Calculated properties

- gas-phase protonolysis TS for Ta(CH$_{3}$)$_{3}$Cl$_{2}$ + CH$_{3}$CH$_{2}$OH → Ta(CH$_{3}$CH$_{2}$O)(CH$_{3}$)$_{3}$Cl + HCl, on the singlet potential energy surface: ωB97X-D3(BJ) imaginary frequency magnitude 707 cm-1, Hirshfeld charge of the first reactant fragment -0.11 e
- solid C6H12BNO3 (SMILES C1C[N+]23CCO[B-]2(O1)OCC3), molecular crystal, space group Pca21, 4 formula units per primitive cell: PBE0-D4//rev-vdW-DF2 (remark: the same calculation in rev-vdW-DF2 missed its lab check on differences between like compounds; melting and decomposition are ignored; the molecule's bonding changes as it leaves the crystal) log10 of the vapor pressure in Pa at 25 °C -3.2, log10 of the vapor pressure in Pa at 150 °C 2.2, log10 of the vapor pressure in Pa at 200 °C 3.6, log10 of the vapor pressure in Pa at 250 °C 4.7, temperature giving 1 Torr saturation vapor pressure over the solid 420 K
- CHCHCHCHCH* → CHCHCCHCH* + H* on Co/Si-terminated CoSi$_{2}$(110): rev-vdW-DF2 stretched C-H bond length in the TS geometry (bond breaking) 1.44 Å, ν$_{imag}$ of the transition state (magnitude, slab frozen) 1185 cm-1, net Bader charge on the adsorbate in the activated complex -2.15 e, ZPE correction to E$_{a}$,fwd -0.16 eV
- the gas-phase oxidative addition Pt(CH3)2(CO)2 + GeH4 → PtH(GeH3)(CH3)2(CO)2: ωB97X-D3(BJ) Ge–H distance in the product (broken bond) 2.72 Å, Mayer bond order (MBO) of the cleaved Ge–H bond in the product 0.09, new Pt–Ge bond length in the product 2.42 Å, product Mayer bond order for the newly created Pt–Ge bond 0.74, new Pt–H bond length in the product 1.63 Å, product Mayer bond order for the newly created Pt–H bond 0.72
- thermal ALD of TiSi2 on Si/Ti-terminated C54-TiSi2(131) (axes a < b < c) from Ti(CH3)2Cp2, then SiH3CH3, doses: 10 Pa for 2 s then 100 Pa for 10 s, with 5 s purges: a mean-field microkinetic model on RPBE//rev-vdW-DF2 (worse than guessing on published processes) (remark: this model missed its lab check; the model has no sink for the precursor's carbon, so any that stays limits growth; saturation is unsure, as dense layers rebuild the surface; no growth of TiSi2, with solid C favoured; that may be false, as this functional puts deposition too far uphill) net Si growth per cycle at 100 °C 0.00 atoms/nm², net Ti growth per cycle at 100 °C 0.00 atoms/nm², net Si growth per cycle at 200 °C 0.00 atoms/nm², net Ti growth per cycle at 200 °C 0.00 atoms/nm²
- β-Ga$_{2}$O$_{3}$, Sn$_\text{Ga}$-N$_\text{O}$ complex, charge +1, spin 1/2, on the Ga site with 6 O at a mean 2.00 Å and the O site with 3 Ga at a mean 1.87 Å, about Cs symmetry, nucleus: Sn with 5 O at 2.03 to 2.11 Å and 1 N at 2.05 Å, part of the defect, 2.05 Å from the atom with the most spin: DD-PBE0 on HSE06 geometries atomic spin population (Voronoi partitioning) -0.003 electrons
- near-interfacial V_O in an amorphous Y$_{2}$O$_{3}$/SiO$_{2}$ bilayer, both layers amorphous, interface 1, depth 4.3 Å into a-SiO$_{2}$, first shell of 2 Si, Fermi energy at the a-Y$_{2}$O$_{3}$ VBM, molecular O$_{2}$ as reference: HISS (remark: one site in one model; not checked against measurements) defect formation energy in charge state +1 4.86 eV, defect formation energy in charge state 0 5.82 eV
- amorphous indium gallium zinc oxide with an atomic ratio of In:Ga:Zn = 2:3:1, O atom (neighbours Ga at 1.89 Å (which has 4 O), Zn at 2.02 Å (4 O), Zn at 2.04 Å (4 O), In at 2.13 Å (5 O); 2.64 Å from the defect) at an O vacancy (charge +2; the missing O was bonded to 2 In and 2 Ga; nearest metals Ga at 2.2 Å, In at 2.4 Å, In at 2.5 Å, Ga at 3.0 Å and Ga at 3.3 Å): LAK with a full core hole on r2SCAN geometries (remark: such values missed their lab check; a learned potential made the glass) defect-induced shift of the same atom's O K-edge onset -0.26 eV, O K-edge XAS centroid shift vs. the same atom in the defect-free structure -0.11 eV
- POF$_{3}$* dissociation to PF$_{2}$O* + F* at the (111) surface of platinum: harmonic transition-state theory on RPBE//rev-vdW-DF2 (remark: the saddle is mainly another motion than the bond's breaking; the reactant is unbound in this method, so this means little) log10 of the forward rate coefficient in s⁻¹ at 200 °C -1.0, log10 of the forward rate coefficient in s⁻¹ at 300 °C 1.0, log10 of the forward rate coefficient in s⁻¹ at 400 °C 2.5
- zinc-blende AlAs (F$\bar{4}$3m), V$_\text{As}$, net spin moment: 0 μB for charge +1, 1 μB for charge 0: hybrid DFT (HSE06) (remark: one charge is never the lowest (negative U); the carrier changes its orbital on the way; from an extrapolated curve; such barriers missed their lab check, and real ones can be far lower) classical electron-capture energy barrier from the crossing of the configuration-coordinate curves, initial charge +1 0.02 eV, classical hole trapping barrier from configuration-coordinate potential energy curves, defect charge 0 before capture 0.30 eV
- shorted FeCAP made of (001)-oriented Pca21 Hf$_{0.5}$Zr$_{0.5}$O$_{2}$ and (0001)-oriented, zirconium-terminated ZrB$_{2}$ electrodes, 8 cation planes thick, ordered alloy, AlB2-type ZrB2 strained to fit the film, abrupt single-domain model, polarization counted from cubic fluorite, polarized from bottom to top, with one O moved from the film's outermost layer into the electrode at the top interface, one per 79 Å², neutral cell, planes counted from the interface that the polarization points away from: r2SCAN+rVV10 (remark: not checked against measurements; the moved atom left the layer that it was put in; the film became distorted at an interface) average Bader charge of the cations in cation plane 7 2.40 e, average Bader charge of the cations in cation plane 8 1.95 e
- the second transition state in the aqueous cleavage of the Zr-O bond of Zr(OH)F2-OZr(OH)3 (a cluster model of ZrO2) by HF2⁻, 3 further explicit waters, etchant at 1 mol/L, a path on which the metal first binds the new group; at this point: Zr-F forms, Zr-O breaks and H transfer: B3LYP-D4/C-PCM r(Zr–O_leaving) 2.155 Å, imaginary frequency magnitude 95 cm-1, forming Zr–F bond distance 3.089 Å, angle of the bond being formed to the leaving-group bond 63 °
- pristine AlN(10$\bar{1}$0), C atom (bonded to 2 C and F) of intact adsorbed hexafluorobutadiene, adsorbate coverage of 1.08 per nm²: PBEsol ΔSCF on r2SCAN+rVV10 geometries (remark: its lab check passed, but had no case like this; at best metastable, as a reacted form is lower; less sure, as electrons probably drifted into a level that the hole pulls down) C 1s BE (vs. E$_{vac}$ of the adsorbate-free surface, one-point calibration to experiment) 292.17 eV
- gaseous MgCp(NHMe), name: (cyclopentadienyl)(methylamido)magnesium: binary-encounter-Bethe (BEB) theory on G0W0 levels//ωB97X-D3(BJ) (remark: not checked against measurements) total electron-impact ionization cross section at 8 eV 0.0396 Å², total electron-impact ionization cross section at 10 eV 0.824 Å², total electron-impact ionization cross section at 12 eV 2.05 Å², total electron-impact ionization cross section at 15 eV 4.36 Å², total electron-impact ionization cross section at 20 eV 8.88 Å², total electron-impact ionization cross section at 30 eV 15.2 Å²
- surface site with coordination number 5 on α-AlF$_{3}$(01$\bar{1}$2), ligand transfer F* + AlCl(CH3)2 → Cl* + AlF(CH3)2, which hands Cl to a top Al atom (originally bonded to 5 F; already with 1 Cl in place of as many F), periodic surface cell, 1.92 nm² in area: r2SCAN+rVV10 (remark: other bonds change too; the ligand ends on another atom) zero-point contribution to the reaction energy with reactants and products both at infinite separation -0.04 eV
- near-interface V_O, amorphous SiO$_{2}$ on 1L MoS$_{2}$, 4.5 Å into the amorphous SiO2 from interface 1, total charge 0, reaction: Si-Si + H2O → Si-OH + H-Si: RPBE (remark: one path at one site in one model; may include a change elsewhere in the stack; the reactants have a lower arrangement; the products have a lower arrangement; not checked against measurements) reaction energy -0.35 eV
- single Nb atom adsorbed on Ti(0001): transition-state theory on RPBE with PBEsol's prefactor (remark: the same calculation in r2SCAN+rVV10 missed its lab check on barriers; functionals disagree on its spin; only a scale, as the barrier is under 3 kT) rate constant k$_{hop}$(25 °C) per path, easiest direction 1e+12 s⁻¹, rate constant k$_{hop}$(100 °C) per path, easiest direction 1.3e+12 s⁻¹, rate constant k$_{hop}$(250 °C) per path, easiest direction 1.6e+12 s⁻¹, rate constant k$_{hop}$(400 °C) per path, easiest direction 1.8e+12 s⁻¹
- NO adsorbed on GaN(0001), with NH2 on three in four of the top Ga atoms and NH3 on the rest, coverage 0.95 per nm², intact: r2SCAN+rVV10 (remark: not checked against measurements; the slab has an unscreened polarization field) E$_{ads}$ (negative for stable adsorption) -0.22 eV
- Si(100)-(2×1) surface made up of H–Si–Si–NH$_{2}$ dimers with all NH$_{2}$ groups on one side of the row, those unreacted Si-H bonds that were held in place (3 per cell) around the step N-H* + SiMe3(NMe2) → N-SiMe3* + HNMe2, computational cell 1.2 nm² in area: finite-field PBEsol (remark: not checked against measurements; the product may have lower forms; each bond is taken as a local mode) total IR intensity of their stretching modes after the reaction step (electric field normal to the surface) 46 km/mol
- amorphous Ga-Zn oxide (Ga:Zn = 1:2), Zn atom (bonded to 3 O; to 4 O without the defect; 2.41 Å from the defect) at an O vacancy (charge +2; the missing O was bonded to 1 Ga and 2 Zn; nearest metals Zn at 2.4 Å, Ga at 2.4 Å, Zn at 3.0 Å, Zn at 3.2 Å and Zn at 3.5 Å): DFT (r2SCAN) (remark: such values missed their lab check; a learned potential made the glass) nuclear quadrupole coupling constant C_Q of ⁶⁷Zn 57.4 MHz, EFG asymmetry parameter η 0.26
- gaseous SbH2(SiH3), name: dihydrido(silyl)antimony: binary-encounter-Bethe (BEB) theory on G0W0 levels//ωB97X-D3(BJ) (remark: this method missed its lab check) σ$_{max}$ (total electron-impact ionization) 10.8 Å²
- cubic BN, V$_\text{B}$-O$_\text{N}$ complex, charge +1, spin 3/2, about C3v symmetry, nucleus: B with 4 N at 1.53 to 1.57 Å, 1.53 Å from the atom with the most spin, mean of 6 alike: r2SCAN on HSE06 geometries (remark: a state with opposed spins is lower; not HSE06's ground state; in a test radical the isotropic part was over 25% off the all-electron value) isotropic ¹¹B hyperfine coupling constant -8.28 MHz, ¹¹B anisotropic hyperfine constant b (A∥ = a + 2b) 1.00 MHz
- WSi$_{2}$ (I4/mmm), Os diffusing by the vacancy mechanism, W-substitutional, in a pair with V_W, rich limits at Δμ$_{i}$ = 0 or zero vacancy formation energy, whichever is reached first, without other compounds: RPBE on r2SCAN geometries (remark: the same calculation in r2SCAN missed its lab check; may not be converged with the cell's size; an upper bound; diffusion in real samples may be far faster) diffusion activation energy at the equilibrium vacancy concentration under W-rich conditions 9.01 eV, diffusion activation energy at the equilibrium vacancy concentration under Si-rich conditions 8.10 eV
- isolated Mo adatom on Mo(110) with 0.25 ML of W substituted into the surface layer: transition-state theory on RPBE with r2SCAN+rVV10's prefactor (remark: not checked against measurements; the added element's arrangement is assumed) rate constant k$_{hop}$(25 °C) per path, easiest direction 47 s⁻¹, rate constant k$_{hop}$(100 °C) per path, easiest direction 6400 s⁻¹, rate constant k$_{hop}$(250 °C) per path, easiest direction 1.7e+06 s⁻¹
- pristine monoclinic ZrO$_{2}$(001), etch step HCl(g) → Cl (on 2 Zr) + H (on 1 O), with the surface's O-Zr formed (HCl splitting its H-Cl bond, starting over Zr and O), simulation box with 1.07 nm² in-plane area: HSE06-D3(BJ)//r2SCAN+rVV10 (remark: the surface is metastable, as it has a lower form) computed energy gap E$_{g}$ of the thin slab with its surface states prior to the reaction 5.05 eV, pre-reaction highest occupied energy level of the slab with respect to vacuum -8.05 eV, LUMO level of the slab before the etch step (E$_{vac}$ = 0) -3.00 eV, computed E$_{g}$ of the thin slab with adsorbed products, surface states included 4.75 eV
- Si$_{2}$CN$_{4}$ (Aea2), Rh$_\text{C}$: DFT (r2SCAN) QTAIM charge of the Rh atom with the defect in the +1 charge state 1.21 e, QTAIM charge of the Rh atom with the defect in the -2 charge state 0.83 e, QTAIM charge of the Rh atom with the defect in the -3 charge state 0.69 e, QTAIM charge of the Rh atom with the defect in the -4 charge state 0.76 e
- baddeleyite-type HfO$_{2}$, Ta$_\text{i}$, charge +3, atom: O with 3 Hf at 2.18 to 2.24 Å, 1 Ta at 2.25 Å and 1 O at 2.62 Å, 2.3 Å from the defect: PBEsol ΔSCF on r2SCAN geometries (remark: such values missed their lab check; the ground state's spin is unsure) ΔE$_{B}$(O 1s) relative to the same site in the perfect lattice 0.81 eV, O 1s core-level shift with respect to the site-averaged pristine bulk value 1.05 eV
- Ge–O bond cleavage in Ge(OH)$_{3}$-OSiH$_{3}$ (a cluster model of SiGe oxide) by H$_{3}$PO$_{4}$ in aqueous solution, no added explicit waters, c(etchant) = 1 mol dm⁻³, via an associative pathway: PBE0-D3(BJ)/SMD//B3LYP-D4 (remark: this method missed its lab check) Gibbs free energy of activation ΔG‡ at 25 °C for the greatest climb from the reactants or any previously reached minimum 42.0 kJ/mol, per-bond log10 TST rate (rate in s⁻¹) for 1 M etchant at T = 25 °C 5.4
- CFO* dissociation to CO* + F* at the (100) surface of iridium: harmonic transition-state theory on RPBE//rev-vdW-DF2 log10 of the forward rate coefficient in s⁻¹ at 200 °C 10.2, log10 of the forward rate coefficient in s⁻¹ at 300 °C 10.7, log10 of the forward rate coefficient in s⁻¹ at 400 °C 11.1, log10 of the reverse rate coefficient in s⁻¹ per surface site at 300 °C, for unit coverages of the reacting species 2.4
- the reaction CH3OH* → CH2OH* + H* on Al/Ru-terminated RuAl(110): optB88-vdW//rev-vdW-DF2 (remark: not checked against measurements) energy of reaction with all species adsorbed separately -0.08 eV
- interstitially incorporated Pt in amorphous WSi$_{2}$, largest-void insertion with ionic relaxation, mean of the per-site values: DFT (r2SCAN) (remark: not checked against measurements; a learned potential made the glass) dissolution energy relative to bulk Pt -1.39 eV
- SiH3CH3 adsorbed on Si-terminated MnP-type RhSi(011) (axes b < a < c) precovered with 8.8 CH3 per nm², slab area 1.58 × 10⁻¹⁴ cm² per cell: rev-vdW-DF2 (remark: the layer rearranges into a lower form than its reference; the search may have missed a lower arrangement of the layer) r(C–H) within the adsorbate 1.10 Å, r(C–Si) within the adsorbate 1.88 Å, longest silicon-hydrogen bond length in the adsorbate 1.50 Å